DFT results

O<sub>2</sub> interstitial in amorphous InGaZnO<sub>4</sub> with a low mass density of 5.24 g cm⁻³, charge -2, as a peroxide ion, with O bonded to Zn at 1.97 Å, In at 2.21 Å, and O bonded to In at 2.16 Å, In at 2.31 Å by r2SCAN meta-GGA (remark: a learned potential made the glass) → O–O bond length 1.473 Å, highest harmonic vibrational frequency of the defect atoms (host fixed) 876 1/cm, average net Bader charge on that O -0.69 e